Calculated properties

[DFT-r2SCAN] Zr19C18O (R-3), (23-52) surface: F adsorption energy (r2SCAN) = -1.558 eV